Calculated properties

[DFT (LDA)] FeSi-type AlPt: volumetric mass density = 13.06 g/cc, decomposition energy ΔEd (compound minus competing phases) = -90 meV atom⁻¹, density of states at the Fermi level = 0.15 per eV per atom; vs measured: density 12.8 g/cm³ (X-ray)
[r2SCAN+rVV10] 2H-S2W [P63/mmc]: volumetric mass density = 7.58 g/cc, decomposition energy ΔEd (compound minus competing phases) = -916 meV atom⁻¹, E_coh per atom = 5.77 eV per atom; vs measured: density 7.5 g/cm³ (hexagonal, 298 K), cohesive energy 5.71 eV per atom (heats of formation)
[DFT (r2SCAN)] HfOS [P4/nmm]: volumetric mass density = 9.30 g/cc, decomposition energy ΔEd (compound minus competing phases) = 56 meV atom⁻¹, E_coh per atom = 6.80 eV per atom
[DFT (r2SCAN)] tetragonal Ag6MgS4 [P42/nmc]: volumetric mass density = 5.61 g/cc, decomposition energy ΔEd (compound minus competing phases) = 47 meV atom⁻¹, E_coh per atom = 3.15 eV per atom
[B3LYP] cubic Mg26PbSe27 [Fm-3m]: volumetric mass density = 4.25 g/cc, decomposition energy ΔEd (compound minus competing phases) = 136 meV atom⁻¹
[r2SCAN+rVV10] tetragonal As2Be3 [I41/acd], no spin: volumetric mass density = 3.98 g/cc, E_coh per atom = 3.73 eV per atom
[r2SCAN+U] SrCa2V2O8 [R-3]: volumetric mass density = 3.89 g/cc, decomposition energy ΔEd (compound minus competing phases) = -22 meV atom⁻¹
[DFT (r2SCAN)] orthorhombic B4F9P [Pnma]: volumetric mass density = 1.94 g/cc, decomposition energy ΔEd (compound minus competing phases) = 249 meV atom⁻¹, E_coh per atom = 4.96 eV per atom
[r2SCAN+rVV10] MnGe2Se4 [C2/m]: volumetric mass density = 4.88 g/cc, decomposition energy ΔEd (compound minus competing phases) = 67 meV atom⁻¹, E_coh per atom = 3.60 eV per atom
[r2SCAN+rVV10] hexagonal Ca2GeZn3 [P-6m2]: volumetric mass density = 4.61 g/cc, decomposition energy ΔEd (compound minus competing phases) = 52 meV atom⁻¹, E_coh per atom = 2.67 eV per atom, density of states at the Fermi level = 0.45 per eV per atom
[r2SCAN+rVV10] hexagonal PaZr2 [P6/mmm]: volumetric mass density = 9.51 g/cc, decomposition energy ΔEd (compound minus competing phases) = 208 meV atom⁻¹, E_coh per atom = 6.07 eV per atom, density of states at the Fermi level = 2.02 per eV per atom
[DFT (PBEsol)] orthorhombic B6Ta5 [Cmmm]: volumetric mass density = 13.91 g/cc, decomposition energy ΔEd (compound minus competing phases) = -1 meV atom⁻¹, density of states at the Fermi level = 0.24 per eV per atom